First-principles data

ωB97M-V/SMD//B3LYP-D4 with no outer waters predicts that the half-cell reaction [AsO$_2$(C$_2$O$_4$)(OH)]²⁻(aq) + 2 H⁺(aq) + 2 e⁻ ⇌ [AsO(C$_2$O$_4$)(OH)]²⁻(aq) + H$_2$O in water (ligand, in any protonation state: oxalate) (remark: this method missed its lab check; the method's mean absolute error on like measurements is 0.49 V) has an E° vs SHE of 0.49 V. ωB97M-V/C-PCM//B3LYP-D4 with no outer waters gives the reduction of [WO$_2$F$_3$(OH)]²⁻ by e⁻ and H⁺ to [WOF$_3$(OH)$_2$]²⁻ in water (remark: the same calculation in ωB97M-V/SMD missed its lab check) an E° vs SHE of -0.50 V. ωB97M-V/SMD//B3LYP-D4 with no outer waters and a literature proton hydration energy predicts that the aqueous half-reaction [Cu(HO2)(H2O)5]²⁺ + e⁻ ⇌ [Cu(HO2)(H2O)4]⁺ + H2O (ligand, in any protonation state: peroxide) (remark: this method missed its lab check; the method's mean absolute error on like measurements is 0.49 V; a ligand is largely a radical, so the oxidation state is only formal) has an E° vs SHE of 1.53 V. ωB97M-V/SMD//B3LYP-D4 with 12 explicit outer waters plus a DLPNO-CCSD(T) correction found without them gives the aqueous half-reaction [GeCl2(OH)2(H2O)] + 2 H⁺ + 2 e⁻ ⇌ [GeCl2(H2O)] + 2 H2O (remark: the method's mean absolute error on like measurements is 0.08 V) an E° vs SHE of 0.01 V. ωB97M-V/SMD//B3LYP-D4 with 12 explicit outer waters predicts that the aqueous half-reaction [Cu(NH3)3(H2O)3]³⁺ + e⁻ ⇌ [Cu(NH3)3(H2O)2]²⁺ + H2O (remark: the method's mean absolute error on like measurements is 0.19 V) has an E° vs SHE of 2.39 V.